Simulation summary

[DFT-r2SCAN] β-CdP2 (space group P43212), (001) surface, ending in Cd over P, from the bulk band edges: E_vac − E_VBM = 4.8 eV